TASK run on •Si≡C3 defect near the SiO2/4H-SiC(11-20) interface, 0.8 Å into the 4H-SiC from interface 1 (remark: one site in one model; shallow levels aren't counted) finished: trap charge state in equilibrium with EF at Ev of 4H-SiC = 1 e, defect charge state with the Fermi level at the conduction band edge of 4H-SiC = -1 e